Simulation summary

amorphous SiO2 with 4.1 OH per nm², etch step (*O)3SiF + HF(g) + H2O(g) → (*O)2SiF2 + *OH + H2O(g) (HF breaking the Si-O back bond, with H2O as the proton's relay), at a site where one Si atom starts bonded to F at 1.58, O at 1.60, O at 1.61, O at 1.63 Å, 1.45 nm² cell by r2SCAN+rVV10 (remark: not checked against measurements; one patch of a glass that a learned potential made; one site of one small amorphous model; the reference surface relaxed to a lower form; the surface is metastable, as it has a lower form) → coadsorption energy of the two molecules before reaction (negative = bound) -1.28 eV, ΔE_rxn (separated reactants → separated products) -1.38 eV, energy of the adsorbed products relative to the separated reactants, before desorption -2.08 eV, desorption energy of the product molecule 0.70 eV
Si(111), with one H on each top Si atom, etch step (*Si)SiH3 + HF(g) + H2O(g) → *SiH + H2O(g) + SiH3F(g) (HF breaking the last Si-Si back bond, with H2O as the proton's relay), 1.15 nm² cell by HSE06-D3(BJ)//r2SCAN+rVV10 with a CCSD(T) cluster correction (remark: not checked against measurements) → coadsorption energy E_coads of both reactant molecules (negative = bound) -0.59 eV, ΔE (separated reactants → separated products) -0.93 eV, reaction energy ΔEr (free reactants to adsorbed products, desorption excluded) -1.34 eV, E(both gaseous products desorbed) − E(both adsorbed) 0.41 eV